DFT results

With ωB97X-D3(BJ), we obtain for the transition structure for gas-phase silyl-group transfer between NiCl2 and Si2Cl6 to form Ni(SiCl3)Cl and SiCl4 (singlet path) (remark: spin-contaminated) a length of the Ni-Cl bond being cleaved of 2.14 Å, a Ni–Cl Mayer BO (bond being broken) of 0.96, a length of the breaking Si–Si bond of 2.62 Å, a Mayer BO (Si-Si, breaking) of 0.49, a d(Ni–Si) of the forming bond of 2.36 Å and a forming-bond Ni-Si Mayer BO of 0.45.